First-principles data

Q: What does r²SCAN give for the recoil ejection of O from the surface of fluorinated anatase TiO2(001), with 4.7 terminal F per nm² (O bonded to 3 Ti atoms of the slab and 1.90 Å lower than the highest atom, initial velocity along the outward normal, 1.28 nm² supercell, T = 0 K)?
A: The mean O–Ti anchoring bond length, pre-kick is 1.97 Å, the q(O) of the kicked atom (Bader partitioning, before recoil) is -1.17 e and the mean Bader charge on the bonded Ti neighbors before the kick is 2.28 e.